[HSE06-D3(BJ)//r2SCAN+rVV10] amorphous Si3N4 with 4.3×10¹⁴ cm⁻² NH2 and 4.3×10¹⁴ cm⁻² NH, reaction N-H* + IMe → N* and (IMe·H)* (IMe = 1,3-dimethylimidazol-2-ylidene), surface cell area 1.16 nm² (remark: r2SCAN+rVV10 missed its lab check on barriers; its edge-sharing tetrahedra may be unusually reactive; one patch of a glass that a learned potential made; the slab has a lower form): reaction barrier from the adsorbed state = 0.48 eV, ΔE‡ relative to the separated reactants = -0.54 eV
[PBEsol ΔSCF on r2SCAN+rVV10 geometries] pristine Ru(0001), C atom (in C10H10ClHf; bonded to H, 2 C and Hf; one of 8 alike) of reacted HfCp2Cl2 (split into C10H10ClHf (on Ru) and Cl (on Ru)), at a coverage of 0.99/nm² (remark: its lab check passed, but had no case like this; other products may be lower; a charge-transfer final state, so the main line may lie higher): C 1s core-level binding energy relative to EF (calibrated against one experimental peak) = 284.80 eV
[optB88-vdW//rev-vdW-DF2] Si-terminated HfSi(210) (lattice constants b < c < a) with adsorbed SiBrCH3 (remark: the same calculation in rev-vdW-DF2 missed its lab check; some starts fell apart, so it may be short-lived): E_form using CH4, SiH4, HBr and H2 gases as references = -1.73 eV
[HSE06-D3//r2SCAN+rVV10] SiMe2(NMe2)2 adsorbed on amorphous HfO2 with 6.7 OH per nm², associative (non-dissociative) adsorption at 0.84 nm⁻² (remark: not checked against measurements; one small patch, and a learned potential made the glass): Ead (negative values indicate attraction to the surface) = -1.34 eV
[DD-PBE0] F occupying the oxygen site in amorphous 3:1:1 In-Ga-Zn oxide, O site originally coordinated by Ga (2.00 Å) and three In (2.19, 2.32 and 2.34 Å) (remark: a learned potential made the glass; not checked against measurements; one site in one model): E_CBM - E(+/−) = -0.41 eV
[LDA] (001) rs-MgO/rs-CaO SL, 3 and 1 cation planes in turn, stress-free, space group P4/mmm, pseudocubic axes a ≤ b, single domain at 0 K and fixed strain (remark: not checked against measurements; r2SCAN+rVV10 misses the rise in permittivity seen in real (Be,Mg)O films): out-of-plane dielectric constant between fields of ±1 MV/cm = 13.7, induced polarization P_ind (1 MV/cm, E ⊥ layers) = 1.12 μC/cm², energy storage density at 1 MV/cm perpendicular to the layers = 0.56 J/cm³
[r2SCAN + defect scattering theory] Cu2Al3 [P-3m1], interstitial Cu (remark: not checked against measurements): direction-averaged residual resistivity per atomic percent in the dilute limit = 3.81 μΩ cm per at.%, a-axis residual resistivity per atomic percent in the dilute limit = 3.23 μΩ cm per at.%, c-axis residual resistivity per atomic percent in the dilute limit = 4.97 μΩ cm per at.%
[r2SCAN on HSE06 geometries] elemental silicon (Si), interstitial Ti, charge +1, spin 3/2, about Td symmetry, nucleus: Si with 4 Si at 2.36 Å, 6.1 Å from the atom with the most spin, mean of 24 alike (remark: the isotropic part lacks core polarization): ²⁹Si Fermi contact term = -2.01 MHz, b(²⁹Si) (A∥ = a + 2b) = -0.24 MHz
[HSE06] tetragonal P42/nmc Hf0.5Zr0.5O2 co-doped with La on 6.25% of cation sites and F on 3.12% of anion sites, 0 GPa, Hf15Zr15La2O62F2 quasirandom supercell, single configuration (remark: the same calculation in r2SCAN+rVV10 missed its lab check; the tetragonal cell is distorted, and is tetragonal only on average): direction-averaged clamped-strain static permittivity = 48.7, lowest principal static dielectric constant at constant strain = 19.7, middle principal static relative permittivity at fixed strain = 52.7, greatest principal value of the static relative permittivity tensor at zero strain change = 73.7
[r2SCAN] alpha-aluminium oxide [No. 167], native O interstitial, charge -2, atom: Al with 6 O at 1.78 to 2.09 Å, 3.9 Å from the defect: ground-state q_Bader(Al) = 2.50 e, Δq_Bader(Al) relative to the pristine bulk = -0.01 e
[B3LYP-D4/C-PCM with 12 explicit outer waters] [Fe(NH2OH)3(H2O)3]³⁺ complex in water, octahedral, sextet, ligand bound by 3 O on N, protonated at amine N ×3; ligand, in any protonation state: hydroxylamine: mean bond length from Fe to the ligand's O on N = 2.013 Å, d_avg(Fe–OH₂) = 2.071 Å, count of donated hydrogen bonds to outer-sphere water = 11, H-bond count with outer waters (solute as acceptor) = 3
[HSE06 on r2SCAN geometries] InGaZnO4 in the amorphous phase, O atom (bonded to 1 In, 2 Ga and 1 Zn; 3.45 Å from the defect) at an O vacancy holding two H (charge +2; as one H on metal and a hydroxyl; the missing O was bonded to 2 In, 1 Ga and 1 Zn; nearest metals Ga at 2.0 Å, In at 2.2 Å, Zn at 2.5 Å, In at 2.5 Å and Zn at 3.2 Å) (remark: such values missed their lab check; a learned potential made the glass): ¹⁷O quadrupolar coupling constant C_Q = -2.90 MHz
[PBEsol ΔSCF on r2SCAN+rVV10 geometries] silanol-terminated SiO2 (α-cristobalite, (101) face) with 4.9 single ≡Si–OH sites per nm², N atom (in a molecule with no bond to the surface; bonded to H, N and C; donating an H bond to O) of intact adsorbed benzotriazole, at a coverage of 0.61/nm² (remark: its lab check passed, but had no case like this): BE(N 1s) relative to E_vac of the surface prior to adsorption (single-line experimental calibration) = 406.76 eV
[PBEsol ΔSCF on HSE06 geometries] a-HfO2 on a-SiO2, Hf atom (bonded to 6 O at 1.92 to 2.63 Å; 1.7 Å into the amorphous HfO2 from the interface) in a stack (remark: atoms' shifts narrowly missed their lab check; one small model of the interface; the frozen core made Hf's shifts 21% too large in test molecules): ΔBE(Hf 4f) vs. the amorphous HfO2 interior mean = 0.17 eV, initial-state component of the hafnium 4f chemical shift from the mean peak position inside the amorphous HfO2 = 0.03 eV, final-state part of the Hf 4f CLS (vs. a-HfO2 interior mean) = 0.14 eV
[HSE06 on r2SCAN geometries] extra K atom in organosilicate glass (SiCOH) with CH2 as a quarter of its bridges, EF halfway between the valence and conduction band edges (remark: not checked against measurements; the glass is a bond-switching model): thermodynamically stable charge state = 1 e
[r2SCAN] NaCl-type tin antimonide, r2SCAN-relaxed structure (remark: without dispersion, so weakly bound layers or chains may lie too far apart): ρ₀λ figure of merit in the constant-mean-free-path approximation = 9.94 ×10⁻¹⁶ Ω m²
[r2SCAN with half a core hole] amorphous In-Ga-Zn oxide (In:Ga:Zn = 5:1:6), O atom (neighbours Zn at 1.92 Å (which has 4 O), In at 2.15 Å (5 O), In at 2.25 Å (6 O), In at 2.33 Å (6 O)), defect-free, quenched sample 4, 1 eV broadening, energy scale calibrated to ZnO's measured peak (remark: not checked against measurements; a learned potential made the glass): maximum cross-section σ_max of the 1st of 3 O K-edge absorption peaks = 1.17 Mb, maximum cross-section σ_max of O K-edge absorption peak 2 of 3 = 1.07 Mb, absolute height of the 3rd of 3 oxygen K-edge absorption peaks = 0.42 Mb
[HSE06] wurtzite GaN with B on 6.25% of the cation sites, stress-free, one quasi-random Ga45B3N48 cell (remark: not checked against measurements): stiffened longitudinal acoustic velocity along c = 8.33 km/s
[harmonic transition-state theory on rev-vdW-DF2] elementary step MoO2(CH3)Br* + * → MoO2Br* + CH3* on Mo(111) (remark: this method missed its lab check on barriers): log10 of the rate constant of the forward reaction in s⁻¹ at 200 °C = 12.5, log10 of the rate constant of the forward reaction in s⁻¹ at 300 °C = 12.6, log10 of the rate constant of the forward reaction in s⁻¹ at 400 °C = 12.6, base-10 logarithm of the per-site reverse rate constant in s⁻¹ at 300 °C and unit coverages = 9.6
[r2SCAN] titanium mononitride (TiN) [No. 225]: bulk modulus B = 296 GPa [experimental value: bulk modulus = 277 GPa]
[ωB97M-V/SMD//B3LYP-D4 with 12 explicit outer waters] ligand substitution [Ga(H3SiO4)(H2O)5]²⁺ + H3SiO4⁻ ⇄ [Ga(H3SiO4)2(H2O)4]⁺ + H2O in aqueous medium, ligand, in any protonation state: silicate (remark: this method missed its lab check; the method's mean absolute error on like measurements is 1.8 log units): log₁₀ K_bind (25 °C) = 5.7, ΔrG° at 25 °C = -32.6 kJ mol⁻¹
[ωB97X-D3(BJ)] gaseous CClI⁺, doublet, cation of: chloroiodomethylene: r(C-Cl) = 1.582 Å, r(C-I) = 1.938 Å, θ(Cl–C–I) = 138 deg
[r2SCAN+rVV10] Y2O3 glass, reaction Y-O + H2O → Y-OH + H-O of one molecule with one Y-O bond, single representative site, r(Y–O) = 2.49 Å, 5 O on the attacked Y, 4 Y on the leaving O, angles to the bond 102°/114°/115° (remark: this method missed its lab check on reaction energies; a learned potential made the glass; other bonds change too; the search is unsure in glasses with a metal; the molecule falls apart with no barrier; the attacked bond doesn't fully break): Gibbs free energy of reaction at 25 °C with each gas at 1 bar = 1.09 eV, Gibbs free energy of reaction at 400 °C with each gas at 1 bar = 1.74 eV, Gibbs free energy of reaction at 900 °C with each gas at 1 bar = 2.57 eV
[RPBE + transition-state theory with r2SCAN vibrations] CuAl [No. 12], Al excess of 0.2 at.%, monoclinic cell setting with β = 125° (remark: the same calculation in r2SCAN missed its lab check on diffusion in compounds; leaves out a mechanism that could be faster; a lower path may exist): local Arrhenius slope −kB ∂ln D/∂(1/T) at 300 °C for net-transport, non-tracer D of Cu along c = 1.21 eV, log10 of the mass-transport (non-tracer) diffusion coefficient of Cu along the c axis in cm²/s at 100 °C = -19.4, log10 of the mass-transport (non-tracer) diffusion coefficient of Cu along the c axis in cm²/s at 300 °C = -13.6, log10 of the mass-transport (non-tracer) diffusion coefficient of Cu along the c axis in cm²/s at 400 °C = -12.0
[r2SCAN+rVV10] HCOOH adsorbed on clean Ge(100)-(2×2), primitive cell, buckled dimers, associative (non-dissociative) adsorption at 0.78 nm⁻² (remark: this method missed its lab check): Ead (negative values indicate attraction to the surface) = -0.89 eV
[rev-vdW-DF2 on r2SCAN+rVV10 geometries] a-Si:H supercell of composition H12Si108 (hydrogen atomic fraction 10%), reaction Si-H + HF → Si-F + H2 of one molecule with one Si-H bond, at one representative 1.5 Å bond, attacked Si with bond lengths Si–H 1.50 Å and Si–Si 2.35, 2.36 and 2.36 Å, leaving H bonded to 1 Si (remark: the same calculation in r2SCAN+rVV10 missed its lab check on reaction energies; a learned potential made the glass; some cells of the glass have a lower form): energy change on reaction (starting from the free gas and the empty glass, by-product lost to the gas phase, negative if energetically favoured) = -0.91 eV
[DD-r2SCAN] zinc-blende GaAs [F-43m], vacancy of Ga, net spin 2 μB at charge -1 and 1 μB at charge -2 (remark: from an extrapolated curve; such barriers missed their lab check, and real ones can be far lower): classical barrier to electron trapping by the defect in charge state -1, from configuration-coordinate curves = 0.50 eV, Marcus barrier for electron capture in charge state -1 = 0.80 eV, classical barrier for hole capture at charge state -2 (configuration-coordinate diagram) = 0.44 eV, Marcus barrier height for hole trapping at the defect with charge -2 = 0.25 eV
[rev-vdW-DF2 on r2SCAN+rVV10 geometries] silicon-rich hydrogenated amorphous silicon nitride (SiN:H) with 13% H (modelled as Si52N56H16), reaction Si-N + HF → Si-F + H-N of one molecule with one Si-N bond, at one 1.75 Å bond picked as typical, with the attacked Si bonded to 1 H and 3 N, and the leaving N to 3 Si at angles of 108° and 125° to the bond (remark: barely checked against measurements; the glass is a bond-switching model; probably about 0.2 eV too low, to judge by coupled cluster on molecules; the attacked bond doesn't fully break): reaction barrier measured from the free molecule and the empty glass = 0.63 eV, reaction barrier measured from the molecule's most stable state beside the bond = 1.12 eV
[PBE0-D3(BJ)] gas-phase reaction BiEt3 + H2O → BiEt2(OH) + C2H6: imaginary frequency of the transition state (absolute value) = 1454 cm-1, breaking O-H bond length in the transition state = 1.287 Å, breaking Bi-C bond length in the transition state = 2.711 Å, C-H distance of the forming bond at the TS = 1.335 Å, Bi-O distance of the forming bond at the TS = 2.425 Å
[optB88-vdW//r2SCAN+rVV10] hydroxylated monoclinic ZrO2(-111) facet bearing 4.5 bridging OH groups per square nanometer, HfCl4 adsorbed on a full inhibitor layer of butanal (bound by butanal + H* → C4H9O*; 3.0 per nm²), less one molecule per cell,, surface cell area 1.33 nm² (remark: not checked against measurements; includes a rearrangement of the surface): non-dissociative adsorption energy (negative if bound) = -2.70 eV
[PBEsol on rescaled r2SCAN geometries] molybdenum mononitride (MoN) [No. 62]: E_f = -0.6 eV atom⁻¹ [experimental value: MoN (phase not stated): formation enthalpy = -70 kJ/mol, or -0.363 eV/atom]
[HSE06] 3C-SiC [F-43m], Pb on C's site (remark: spin-orbit coupling matters here, and is left out): E(3+/2+) - E_VBM = 0.36 eV, E_CBM - E(3+/2+) = 1.87 eV, E(2+/+) - E_VBM = 0.66 eV, E_CBM - E(2+/+) = 1.56 eV, E(+/0) - E_VBM = 1.10 eV, E_CBM - E(+/0) = 1.13 eV